Calculated properties

Pd2Lu7Te2 (Imm2, orthorhombic), interstitial hydrogen; r2SCAN meta-GGA; H binding energy (one added atom): 0.98 eV; volume occupied by a single inserted H atom: 0.6 Å^3; net cell magnetic moment change ΔM for one added H atom: 0.00 Bohr magnetons
(110) full-Heusler GaMnCo2 surface; RPBE; ΔE_ads of undissociated H2O at the RPBE level: -0.20 eV
CsCl-type AlY; DFT (PBEsol); elastic shear modulus: 38 GPa; modulus of elasticity: 97 GPa
RbCu3Te2 (C2/m); HSE06 hybrid DFT; calculated direct gap E_g^dir: 1.09 eV
(120) α-ZrSb2 surface; r2SCAN meta-GGA; work function: 4.31 eV
La2Mo2O9 (P1), interstitial Zn; r2SCAN, against HSE06's band edges; depth of the defect's deepest level from the nearer band edge: 1.26 eV
BaCuSeF (P4/nmm); an optimally tuned hybrid with spin-orbit coupling; calculated bandgap: 2.90 eV [lab value: band gap = 3.0 eV (P4/nmm, 298 K, bulk, undoped)]
LiBC (P63/mmc); HSE06 hybrid DFT; ΔH_f: -0.41 eV atom⁻¹
(10-2) Sc2Ge2O7 surface (P2_1/c, monoclinic); r2SCAN meta-GGA; surface energy: 0.95 J/m2
Cu13Ga2 (P-1), (03-1) surface; BEEF-vdW, on RPBE's structures (remark: relaxed again to a volume 8% larger than its try's); ΔE_OH* (BEEF-vdW): -0.04 eV; Cl adsorption energy (BEEF-vdW): -1.04 eV; BEEF-vdW adsorption energy difference E_ads(Cl) − E_ads(OH): -1.00 eV
(001) stannite ZnCu2SiTe4 surface (I-42m, tetragonal); HSE06, as a correction to r2SCAN+rVV10 (remark: about 0.3 eV more on a face of like energy); ionisation energy calculated with HSE06: 4.78 eV; depth of the HSE06 conduction band minimum below the vacuum level: 3.75 eV
AlHg2AgSe4 (I-42m, tetragonal); r2SCAN meta-GGA; ΔH_f: -0.49 eV atom⁻¹
Os3Ni4 (I4/mmm, tetragonal); r2SCAN meta-GGA (remark: the magnetic order is undecided); magnetic moment: 0.00 Bohr magnetons per atom
MgCa2O3 (P-3m1, trigonal); r2SCAN meta-GGA; D_calc: 3.46 g/cm3; energy relative to competing phases: 83 meV per atom; atomisation energy per atom: 5.46 eV atom⁻¹
PdTcHf2 (Fm-3m, cubic); r2SCAN meta-GGA; magnetic moment: 0.00 Bohr magnetons per atom
SnGe2O6 (C2/c, monoclinic); r2SCAN, of the electrons alone, at long wavelengths; refractive index n: 1.813; optical anisotropy Δn: 0.008